DFT results

Ni2PtRh2Fe3 [Cm]
functional: r²SCAN
magnetic moment per atom: 1.61 μB per atom

AlRuNbMg [F-43m]
functional: PBEsol
remark: doubtful
static εr: 55.0

Al5Cr2V2 [Immm], +2% biaxial strain in the (001) plane
functional: PBEsol
a-axis length: 3.768 angstrom
length of lattice vector b: 8.275 angstrom
c-axis length: 8.196 angstrom
mass per unit volume: 4.429 g/cm3
average nearest-neighbor distance: 2.594 angstrom
longest center-to-vertex distance in the V coordination polyhedron: 2.931 angstrom

perovskite ZnKF3, -1.2% biaxial strain in the (110) plane
functional: WC
strain energy: 1.965 meV atom⁻¹
avg. in-plane stress (+ = tension): -1.690 GPa

AlScSi2 [P-3m1]
functional: PET-OMat-S (machine-learned potential)
E_form: -0.33 eV/atom

W2ZnLu2Pb2O12 [R-3]
functional: MACE-MPA-0+D3(BJ) (machine-learned potential)
minimum optical phonon frequency ω_min at the Γ point (imaginary modes negative): 46.56 cm^-1

Ni6Hf2B [Fm-3m]
functional: r²SCAN
mass per unit volume: 11.07 g/cm3
average nearest-neighbor distance: 2.130 angstrom
a-axis length: 7.560 angstrom
mean first-shell distance at the Ni site: 1.974 angstrom

Ga2Na2SeTe3 [Fmm2]
functional: PET-MAD-S 1.6 (machine-learned potential)
remark: without LO-TO splitting
ω_max(Γ): 248 cm^-1

Ga2NAs [R3m], +1.6% biaxial strain in the (0001) plane, other dimensions held
functional: SevenNet-0 (machine-learned potential)
strain energy: 4.544 meV atom⁻¹
avg. in-plane stress (+ = tension): 2.521 GPa

ZrTeSe4 [C2/m]
functional: v2-sregTM
calculated min. direct gap: 0.746 eV

ordered SnSe0.5Te0.5, two-dimensional crystal
functional: HSE12
calculated min. direct gap: 0.844 eV

AuAlB4 [P6/mmm], at 3 GPa
functional: PBEsol
DOS within ~0.2 eV of EF: 0.134 states/eV per atom

cubic OsK2Br6, -1% uniaxial strain along [111]
functional: r²SCAN
a-axis length: 10.33 angstrom
mass per unit volume: 4.508 g/cm3
average nearest-neighbor distance: 2.744 angstrom
minimum first-shell distance around Os: 2.490 angstrom
longest center-to-vertex distance in the Os coordination polyhedron: 2.490 angstrom
mean transverse strain ε_trans: 0.257 %
measured: unstrained OsK2Br6 (K2PtCl6 type, Fm-3m): a = 10.3 Å

Cs2Te3 [Cmc21], -1% uniaxial strain along [100]
functional: AM05
calculated bandgap energy: 0.53 eV

In2Ni5 [Cccm], +1.5% biaxial strain in the (001) plane
functional: PBEsol
average volume per atom: 13.3 Å3/atom

Au3CoC6N6 [P-31m]
functional: HSE06
CBM effective mass: 0.92 m_e